Simulation summary

At the DFT (LDA) level, the point defect V_{La}^0 (8-fold site) in La8AgGa2 (P-1, No. 2) (33-atom simulation cell, with respect to the elemental phases) (remark: doubtful: it includes the strain energy of another functional's geometry) shows a formation energy of 0.8 eV.

At the SevenNet-0 (machine-learned potential) level, the point defect Ir_{Mg}^0 in MgFeIr2 (Fm-3m, No. 225) (32-atom simulation cell, with respect to the elemental phases) shows a formation energy of 1.0 eV.

At the DFT (LDA) level, the point defect V_{Zr}^0 in ScZr3N (Pm-3m, No. 221) (35-atom simulation cell, with respect to the elemental phases) (remark: doubtful: it includes the strain energy of another functional's geometry) shows a formation energy of 3.6 eV.

At the PET-OMAD-S (machine-learned potential) level, a neutral La interstitial in La3IrPd2Sn3 (P-62m) (27-atom cell, from the pure elements) (remark: doubtful: the cell's symmetry or starting geometry may have kept it from a lower structure) shows a formation energy of 3.9 eV.

At the PET-OMat-S (machine-learned potential) level, the point defect Ga_{P}^0 in Ga4PAsSb2 (Pmm2, No. 25) (32-atom simulation cell, with respect to the elemental phases) shows a formation energy of 1.3 eV.

At the hybrid DFT (HSE06) level, a neutral vanadium-on-Si antisite (10-fold site) in V2WSi6 (C222, No. 21) (36-atom simulation cell, with respect to the elemental phases) (remark: doubtful: it includes the strain energy of another functional's geometry) shows a formation energy of 1.2 eV.

According to PET-OMAD-S (machine-learned potential), a neutral Se vacancy (site 2 of 2) in Y8Pt3PSe4 (R-3m) (32-atom cell, from the pure elements) has a formation energy of 4.2 eV.

At the hybrid DFT (HSE06) level, the point defect Ga_{Mg}^0 in MgGaSnN3 (Cc, No. 9) (36-atom simulation cell, with respect to the elemental phases) (remark: doubtful: it includes the strain energy of another functional's geometry) shows a formation energy of 2.1 eV.

At the PET-OMat-S (machine-learned potential) level, the point defect V_{Rh}^0 (12-fold site) in SrRh6SiAs3 (P-6m2, No. 187) (33-atom simulation cell, with respect to the elemental phases) shows a formation energy of 1.4 eV.

At the r2SCAN+D4 level, a neutral Zn vacancy in CdZn2STe2 (C222) (24-atom cell, from the pure elements) shows a formation energy of 2.0 eV.

At the DFT (r2SCAN) level, the point defect V_{Zn}^0 (site 2 of 3) in 6H-ZnS (P6_3mc, No. 186) (36-atom supercell, Zn-rich conditions) shows a formation energy of 4.6 eV.

At the DFT (r2SCAN) level, the point defect Te_{In}^0 (next to 3 S and 3 Te) in In2Ga2STe3 (R3m, No. 160) (32-atom simulation cell, with respect to the elemental phases) (remark: doubtful) shows a formation energy of 1.2 eV.

According to hybrid DFT (HSE06), the point defect V_{Zn}^0 in Sr2ZnGeN (P-1, No. 2) (30-atom simulation cell, with respect to the elemental phases) (remark: doubtful: it includes the strain energy of another functional's geometry) has a formation energy of -0.6 eV.

At the DFT (r2SCAN) level, the point defect V_{Pb}^0 (site 1 of 4) in Mg3Pb4S3Se4 (R3m, No. 160) (42-atom simulation cell, with respect to the elemental phases) shows a formation energy of 1.9 eV.

According to PET-MAD-S 1.6 (machine-learned potential), a neutral B interstitial in Zr7TiN8 (P4/mmm) (32-atom cell, from the pure elements) has a formation energy of 3.1 eV.

At the DFT (r2SCAN) level, the point defect V_{N}^0 (site 3 of 4) in ScAlN2 (P2/m, No. 10) (32-atom simulation cell, with respect to the elemental phases) shows a formation energy of 4.2 eV.